Simulation summary

Te3SO12 [P21] was studied in DFT-HSE06, where its theoretical band-gap energy equals 2.10 eV.

Within r²SCAN+rVV10, TiIn4Se4S4 [R3m] is found to have a theoretical band-gap energy of 0.88 eV.

Within DFT-HSE06, La5Al3Ti3O18 [P-1] is found to have a theoretical band-gap energy of 4.17 eV.

Within DFT-r2SCAN, Sr5Ge2Po2 [Cmce] is found to have a theoretical band-gap energy of 1.08 eV.

Within DFT-HSE06, ZnCdCa3As2S2 [P21/m] is found to have a theoretical band-gap energy of 1.67 eV.

BaGd2NiO5 [Immm] was studied in DFT-HSE06, where its theoretical band-gap energy equals 3.58 eV.

In experiments on Bi2O3 (α), the band gap is 2.85 eV (indirect). Within DFT-HSE06, Bi2O3 [R3] is found to have a theoretical band-gap energy of 3.16 eV.

Within DFT-HSE06, Zn11SiTe8Se4 [P1] is found to have a theoretical band-gap energy of 1.58 eV.